At the Stillinger-Weber (force field) level, the (110) surface of zinc-blende ZnSe in F-43m (9.8 Å film) shows a surface energy of 0.95 J/m2. As measured, it has a surface energy of 0.6 J/m² ((110) face, fracture energy, fracture experiments).
According to PET-OMat-S (machine-learned potential), a CoNiSi₂(010) slab in Pmn2₁, no. 31 (15.6 Å thick) has a surface energy of 2.35 J/m2.
At the DFT-PBEsol level, a BaSrTiO₄(100) slab in I4mm, no. 107 (9.8 Å thick) shows a surface energy of 1.00 J/m2.
At the PBE+D3(BJ) level, a GaAl₂PAs₂(010) slab in Imm2, no. 44 (12.0 Å thick) shows a surface energy of 1.01 J/m2.
According to r2SCAN+rVV10, a Ru₂ZnGe(110) slab in P4/mmm, no. 123 (8.4 Å thick) (remark: doubtful: it includes the strain energy of another functional's geometry) has a surface energy of 2.05 J/m2.
According to PET-OMAD-S (machine-learned potential), a NbSiC₂(11-20) slab in R3m, no. 160 (8.0 Å thick) has a surface energy of 1.96 J/m2.
At the DFT-PBEsol level, a Ga₃AsN₂(110) slab in Cmc2₁, no. 36 (10.3 Å thick) shows a surface energy of 0.91 J/m2.
According to MACE-MPA-0 (machine-learned potential), a ScAlO₃ perovskite(001) slab in Pnma, no. 62 (7.5 Å thick) has a surface energy of 1.59 J/m2.
At the r2SCAN+D3(BJ) level, a GeSiN₂O(100) slab in P2₁, no. 4 (9.7 Å thick) (remark: doubtful: it includes the strain energy of another functional's geometry) shows a surface energy of 1.87 J/m2.
According to SevenNet-l3i5 (machine-learned potential), the (11-20) surface of TaSiC2 in P63mc (6.4 Å film) has a surface energy of 1.79 J/m2.
According to PET-OMat-S (machine-learned potential), a BaSi(100) slab in Cmcm, no. 63 (9.9 Å thick) has a surface energy of 0.59 J/m2.
According to DFT-PBE, a Rb₂SnF₆(10-10) slab in P-3m1, no. 164 (10.7 Å thick) has a surface energy of 0.16 J/m2.
According to MACE-MPA-0 (machine-learned potential), a 3R-CuInO₂(11-20) slab (8.4 Å thick) has a surface energy of 0.84 J/m2.
At the DFT (r2SCAN) level, an AuCu3-type ScIn₃(111) slab (10.3 Å thick) (remark: doubtful: it includes the strain energy of another functional's geometry) shows a surface energy of 0.59 J/m2.
At the DFT-PBEsol level, the (11-20) surface of L11 NiCu in R-3m (6.2 Å film) shows a surface energy of 2.38 J/m2.
According to revPBE, the (001) surface of B20 CoSi in P213 (11.1 Å film) (remark: doubtful: it includes the strain energy of another functional's geometry) has a surface energy of 1.75 J/m2.